baddeleyite-type HfO2, Hf vacancy, total spin moment of 1 μB in the -1 charge state and 0 μB in the -2 charge state, with a metastable structure in the -2 charge state by DFT-HSE06 (remark: one charge is never the lowest (negative U); one vibration describes it poorly; the host also self-traps holes; such barriers missed their lab check, and real ones can be far lower) -> Marcus hole-capture barrier, q = -2 0.05 eV